{"compound": "ZnInAsSe", "space_group": "R3m", "system": "(11-20) surface, 16.7 Å film", "method": "HSE06 hybrid DFT", "electron affinity (EA) [eV]": 4.03}
{"compound": "C1 Ge2 Si3(11-20)", "space_group": "P3m1", "system": "3.6 Å thick", "method": "rev-vdW-DF2", "electron affinity (EA) [eV]": 4.39}
{"compound": "H1 N1 Sr1(110)", "space_group": "I4mm", "system": "10.6 Å thick", "method": "HSE06 hybrid DFT", "electron affinity (EA) [eV]": 1.02}
{"compound": "Ag2 Ge1 Hg1 S3 Se1(010)", "space_group": "Cm", "system": "15.9 Å thick", "method": "r2SCAN meta-GGA", "electron affinity (EA) [eV]": 5.15}
{"compound": "Cd3HgTe4", "space_group": "P3m1", "system": "(11-20) surface, 4.6 Å film", "method": "r2SCAN meta-GGA", "electron affinity (EA) [eV]": 3.28}
{"compound": "Ba2 Cu2 Se5 Th1(010)", "space_group": "C2/m", "system": "4.2 Å thick", "method": "DFT (PBEsol)", "electron affinity (EA) [eV]": 2.70}
{"compound": "Ga4BNP4", "space_group": "Cm", "system": "(010) surface, 3.6 Å film", "method": "r²SCAN+D3(BJ)-ATM", "electron affinity (EA) [eV]": 3.63}
{"compound": "ordered MoSe0.5Te1.5", "space_group": "Cm", "system": "freestanding sheet, 1-layer", "method": "HISS", "remark": "doubtful", "electron affinity (EA) [eV]": 3.98}
{"compound": "Be1 Te2 Zn1", "system": "thin film exposing the (010) face, film thickness ca. 8 Å, Miller–Bravais indices {11-20} in the hexagonal parent, S substitution at the outermost Te positions", "method": "rev-vdW-DF2", "electron affinity (EA) [eV]": 3.38}
{"compound": "Ge1 K2 Mg1 Se4", "system": "thin film exposing the (100) face, with a thickness of about 12 Å, orientation given in the ordered crystal's own axes", "method": "HLE17", "electron affinity (EA) [eV]": 4.74}
{"compound": "Be1 S3 Te2 Zn4(11-20)", "space_group": "R3m", "system": "7.9 Å thick", "method": "DFT (PBEsol)", "electron affinity (EA) [eV]": 3.40}
{"compound": "ordered W0.5Mo0.5S0.5Se1.5", "space_group": "P21/m", "system": "freestanding sheet, 1-layer", "method": "DFT-LDA", "remark": "doubtful", "electron affinity (EA) [eV]": 3.96}
{"compound": "Hf1 Se4 Sn1", "space_group": "P21/m", "system": "freestanding sheet, 1-layer", "method": "rev-vdW-DF2", "electron affinity (EA) [eV]": 5.40}
{"compound": "F6 In2 Ti1(010)", "space_group": "C2/m", "system": "15.0 Å thick", "method": "r2SCAN meta-GGA", "electron affinity (EA) [eV]": 4.65}
{"compound": "Fr1 Li1 Po1(100)", "space_group": "P4/nmm", "system": "7.7 Å thick", "method": "HSE06 hybrid DFT", "electron affinity (EA) [eV]": 2.31}
{"compound": "In3 La2 Te6 Y1(010)", "space_group": "C2/m", "system": "20.0 Å thick", "method": "BEEF-vdW", "electron affinity (EA) [eV]": 3.32}
{"compound": "Ba1 O3 Ti1(001)", "space_group": "P21/m", "system": "18.9 Å thick", "method": "r2SCAN meta-GGA", "electron affinity (EA) [eV]": 1.19, "lab value": "Ba1 O3 Ti1 (P4mm): electron affinity 3.82 eV"}
{"compound": "rutile TiO2", "space_group": "P42/mnm", "system": "(001) surface, 7.4 Å film", "method": "DFT-LDA", "electron affinity (EA) [eV]": 4.25, "lab value": "TiO2 (rutile, P42/mnm): electron affinity 4 eV (single crystal, derived from Au barrier height, assuming effective mass 9 m0, Au Schottky barrier)"}
{"compound": "TiSn4S8Se2", "space_group": "C2/m", "system": "sheet, 2 layers", "method": "r²SCAN+D3(BJ)", "electron affinity (EA) [eV]": 5.84}
{"compound": "F1 H4 K5(100)", "space_group": "Immm", "system": "3.9 Å thick", "method": "HSE06 hybrid DFT", "electron affinity (EA) [eV]": 0.75}
{"compound": "Bi1 In1 Te2(11-20)", "space_group": "R3m", "system": "8.8 Å thick", "method": "TASK", "electron affinity (EA) [eV]": 3.20}
{"compound": "GeRhTe3", "space_group": "R-3", "system": "sheet, 3 layers", "method": "rVV10", "electron affinity (EA) [eV]": 4.78}
{"compound": "O1 S1 Y1(110)", "space_group": "Cmce", "system": "5.1 Å thick", "method": "r2SCAN meta-GGA", "electron affinity (EA) [eV]": 2.37}
{"compound": "As1 Ba2 Ga1 Sn1(010)", "space_group": "P21/m", "system": "9.2 Å thick", "method": "r2SCAN meta-GGA", "electron affinity (EA) [eV]": 3.04}
{"compound": "Co1 I1 Te1", "space_group": "C2/m", "system": "freestanding sheet, 1-layer", "method": "rVV10", "electron affinity (EA) [eV]": 4.42}
{"compound": "alpha-Rb2Te(010)", "system": "5.5 Å thick", "method": "vdW-DF3-opt2", "electron affinity (EA) [eV]": 1.60, "lab value": "Rb2Te (phase not stated): electron affinity 0.5 eV"}
{"compound": "PtGeS", "space_group": "Pca21", "system": "(100) surface, 11.7 Å film", "method": "N12-SX", "electron affinity (EA) [eV]": 4.53}
{"compound": "Pd1 S1 Sn1(010)", "space_group": "Pca21", "system": "18.3 Å thick", "method": "HISS", "remark": "doubtful: the k-points may have missed a band edge, or a crossing of bands", "electron affinity (EA) [eV]": 3.91}
{"compound": "ordered Ga0.5Al0.5P0.75As0.25(11-20)", "space_group": "P3m1", "system": "7.8 Å thick", "method": "r2SCAN meta-GGA", "electron affinity (EA) [eV]": 3.71}
{"compound": "AcCN2F", "space_group": "P21/m", "system": "(010) surface, 8.2 Å film", "method": "HISS", "electron affinity (EA) [eV]": 0.95}
{"compound": "ordered SnS0.4Se1.6", "space_group": "C2/m", "system": "freestanding sheet, thickness of 2 layers", "method": "r²SCAN+D3(BJ)", "electron affinity (EA) [eV]": 5.26}
{"compound": "ordered Hf0.5Zr0.5S2", "system": "freestanding sheet", "method": "DFT (PBEsol)", "electron affinity (EA) [eV]": 5.29}